Q: What does r2SCAN molecular dynamics give for the recoil ejection of H2O from the surface of reconstructed OH-terminated amorphous Al2O3 (kick along the outward normal to the group H2O as a whole, which has 1 O-Al bond to the surface and whose O lies 1.98 Å below the highest atom, 1.11 nm² cell at 0 K, one trajectory after a recoil of 1.923 eV) (remark: may be off, as the trajectory didn't conserve energy well; a learned potential made the glass)?
A: The vertical displacement of H2O at 13.3 fs is 0.55 Å, the vertical displacement of H2O at 31.3 fs is 1.02 Å, the vertical displacement of H2O at 56.8 fs is 1.51 Å, the vertical displacement of H2O at 86.8 fs is 2.01 Å, the vertical displacement of H2O at 122.8 fs is 2.51 Å and the vertical displacement of H2O at 161.8 fs is 3.00 Å.